| Formula | Space group | Case | Theory | Remark | Result |
|---|---|---|---|---|---|
| Ti6Al2P | P-62m | neutral Ti vacancy (14-fold site), 54-atom cell | HSE06 | - | N(E) within ~0.4 eV of EF 0.582 states/eV per atom |
| monoclinic Mo2Re2S5Te3 | Pm | neutral V_Te (site 1 of 3), 48-atom cell | MS-B86bl | doubtful: the cells may differ in a second way, such as a distortion that only some of them made, so their differences needn't come from the stated change | N(E) within ~0.4 eV of EF 0.369 states/eV per atom |
| TbCu4In | F-43m | Ag substituting for Cu, 1 in 16 | TM | - | N(E) within ~0.4 eV of EF 0.673 states/eV per atom; spin polarisation in the vicinity of the Fermi level -69.92 %; net magnetic moment of the simulation cell (spin only) 24.01 μB; highest spin moment of any atom 5.760 μB |
| TaTi4C5 | I4/m | neutral Ti vacancy, 30-atom cell | r2SCAN | - | N(E) within ~0.4 eV of EF 0.254 states/eV per atom |
| Zr8C5N3 | R-3m | B substituting for C (site 2 of 3), 1 in 10 | r2SCAN+SOC | - | N(E) within ~0.4 eV of EF 0.222 states/eV per atom |
| monoclinic IrPt2S6 | C2/m | - | HISS | - | N(E) within ~0.4 eV of EF 0.281 states/eV per atom |
| hexagonal Mg2La | P6_3/mmc | Pb_Mg (site 1 of 2), 1 in 24 | r2SCAN | - | N(E) within ~0.4 eV of EF 0.957 states/eV per atom |
| orthorhombic Au12In3Bi | Amm2 | neutral In_i, 32-atom cell | PBEsol | - | N(E) within ~0.4 eV of EF 0.277 states/eV per atom |
| cubic Ra2ScWO6 | Fm-3m | - | r2SCAN | - | N(E) within ~0.4 eV of EF 0.288 states/eV per atom |
| hexagonal TiCu2 | P6/mmm | Zr_Ti, 1 in 9 | r2SCAN+rVV10 | - | N(E) within ~0.4 eV of EF 0.646 states/eV per atom |
| tetragonal MgTi2O4 | I4_1/amd | Pb_Ti, 1 in 8 | optPBE-vdW | - | N(E) within ~0.4 eV of EF 0.531 states/eV per atom; spin polarisation in the vicinity of the Fermi level 1.06 %; net magnetic moment of the simulation cell (spin only) 2.546 μB; highest spin moment of any atom 0.507 μB |
| tetragonal MgNbGa2 | P4/mmm | neutral V_Nb, 32-atom cell | HSE06 | - | N(E) within ~0.4 eV of EF 0.280 states/eV per atom |
| NbCo2Al3 | P4/mmm | neutral Co vacancy, 24-atom cell | PBEsol | - | N(E) within ~0.4 eV of EF 0.531 states/eV per atom |
| HfZr6C2N5 | Imm2 | - | BEEF-vdW | - | N(E) within ~0.4 eV of EF 0.285 states/eV per atom |
| trigonal ordered PtSe1.6Te0.4 | P3m1 | neutral V_Se (site 8 of 8), 45-atom cell | r2SCAN | - | N(E) within ~0.4 eV of EF 0.282 states/eV per atom |
| NaCl-type scandium monosulphide | - | Bi_Sc, 1 in 27 | r2SCAN+D3(BJ)-ATM | - | N(E) within ~0.4 eV of EF 0.431 states/eV per atom |